First-principles data

LaAuZnBi2 (space group P3m1) / HSE06 / heat of formation -0.6 eV/atom